Simulation summary

Calculations on interstitial H near the GeO2/Ge(001) interface (on the a-GeO2 side, 1.7 Å from interface 1, bonds: 1 O at charge +1, 1 H at charge -1) with HSE06 hybrid DFT (remark: one site in one model; a metastable level; its rebonding leaves an atom further out short of a bond; the defect moves or rebonds away from this site; the H stays a proton, with its electrons on the stack's own atoms; its depth differs with its charge; this method missed its lab check) yield a (0/-1) charge transition level above the Ge VBM of 0.16 eV, an E_CBM(Ge) − ε(0/-1) of 0.50 eV, a 0/-1 trap level above the valence band edge of amorphous GeO2 of 3.67 eV and a trap level (0/-1) below EC of a-GeO2 of 1.52 eV.